Calculated properties

| Formula | System | Method | Mean in-plane stiffness (2D Young's modulus) [N/m] |
|---|---|---|---|
| SbNbC₂ | ultrathin sheet | rev-vdW-DF2 | 125.1 |
| PbSb₂Te₄ | ultrathin sheet | PBEsol | 76.56 |
| copper monochloride (CuCl) | ultrathin sheet | PBEsol+D3 | 16.03 |
| MoSSe | ultrathin sheet | PBEsol | 120.9 |
| SnSSe | ultrathin sheet | PBE | 60.41 |
| BaBrI | ultrathin sheet | SevenNet-l3i5 (machine-learned potential) | 7.57 |
| dicesium selenide (Cs₂Se) | ultrathin sheet | LDA | 9.76 |
| SnBiSbSe₄ | ultrathin sheet | PBE | 84.30 |